Simulation summary

L12-ordered Fe$_3$Pt / r²SCAN / energy of formation: -0.15 eV/atom
AlCrO3 (space group R-3) / r2SCAN+U / largest atomic moment: 2.41 μB / magnetisation: 0.00 T / lead of parallel spins over the best other order: -76 meV per magnetic atom
Al$_3$CaPd (space group #107) / r²SCAN / phonon-limited resistivity at 300 K along the best direction in r2SCAN, with any correction for spin-orbit coupling: 11.14 μΩ cm
InLiS$_4$Zn$_2$ (space group #121) / strained cells' stresses (r2SCAN+rVV10) / longitudinal modulus, as AMSET was given it: 94 GPa
Ag$_3$Al$_2$Rb (space group #191), (10$\bar{1}$0) surface, another cut / r²SCAN / surface energy: 0.59 J/m2
B$_2$FeNb$_2$ (space group #127), gap: HSE06, wavelength: 365, period: 100, width: 30, height: 150 / an index that was given by hand (remark: with an index that was given by hand) / wire-grid extinction ratio at 365 nm: 32.5 dB / wire-grid transmittance at 365 nm: 67 % / film's refractive index n at 365 nm: 2.54 / film's extinction coefficient k at 365 nm: 3.05
Rb$_2$SnTe$_4$Zn (space group #121) / AMSET without the carriers' screening of phonons (r2SCAN's bands fitted to HSE06's, with spin-orbit coupling) / mobility of holes at 900 K by AMSET: 5 cm²/(V s) / peak power factor with holes at 900 K by AMSET: 9.2 μW/(cm K²) / Seebeck coefficient with 10¹⁹ holes per cm³ at 900 K by AMSET: 490 μV/K / peak figure of merit with holes at 900 K for an assumed lattice: 0.62 / mobility of holes at 900 K by AMSET along the second-best axis: 5 cm²/(V s) / rate at which polar phonons scatter holes in the pure crystal at 900 K: 309.5 per ps
scheelite-type AgO$_4$Re / DD-r2SCANH with spin-orbit coupling / calculated band gap: 4.04 eV
Cu$_3$GeSe$_4$ (space group #121), (101) surface / r2SCAN+rVV10 / surface energy: 0.65 J/m2
C$_4$Nb$_4$Zr (space group #87) / phonons alone in r2SCAN, at 300 K / mean free path of electrons at 300 K in r2SCAN, with any correction for spin-orbit coupling: 3.8 nm / phonon-limited resistivity at 300 K in r2SCAN, with any correction for spin-orbit coupling: 38.82 μΩ cm
AlSiCN (space group Pca21), (010) surface / r²SCAN / surface energy: 2.31 J/m2
MnO$_4$Rh$_2$ (space group #227) / r2SCAN+U / largest atomic moment: 4.04 μB / magnetisation: 0.00 T / lead of parallel spins over the best other order: -10 meV per magnetic atom
Nd3Mg3AgCd2 (space group P-62m) / r²SCAN / volume: 26.2 Å³/atom
SSeSn (space group #156) / HSE06+D3 / net moment: 0.00 μB/atom
HfMnO$_6$Sr$_2$ (space group #87) / r2SCAN+U / largest atomic moment: 2.57 μB / magnetisation: 0.00 T / lead of parallel spins over the best other order: -13 meV per magnetic atom
Cr$_2$MgSe$_4$ (space group #227) / HSE / birefringence at 193 nm on HSE06's bands: 0.000 / refractive index at 193 nm on HSE06's bands: 2.01
Sb$_3$ScTe$_6$ (space group #166) / r2SCAN+rVV10 / lattice thermal conductivity in its best direction at 300 K by the Boltzmann equation in r2SCAN: 1.91 W/(m K)
inverse spinel Fe$_2$NiO$_4$ (space group #74) / r²SCAN / energy of formation: -1.59 eV/atom; vs measured: Fe2NiO4 (cubic, Fd-3m): formation enthalpy = -1077 kJ/mol
Au$_3$Cd$_2$K (space group #63), (100) surface / r²SCAN / surface energy: 0.59 J/m2
CsSn6Te8 (space group P-3) / G0W0 from r2SCAN / narrowing of the bands at the Fermi level by G0W0 from r2SCAN: -3 % / occupied bandwidth by G0W0 from r2SCAN: 4.87 eV / quasiparticle weight Z at the Fermi level by G0W0 from r2SCAN: 0.689
SrNiSn3 (space group I4mm), (101) surface, no spin / r²SCAN / surface energy: 0.72 J/m2
As$_3$BaGaGe$_2$ (space group #62) / r2SCAN+rVV10 / shear modulus: 33 GPa / Young's modulus: 79 GPa
O$_9$Ti$_3$Y$_2$ (space group #62) / r2SCAN+rVV10 / bulk modulus: 187 GPa
Mg$_6$O$_8$Ti (space group #225), (100) surface / r²SCAN / surface energy: 1.06 J/m2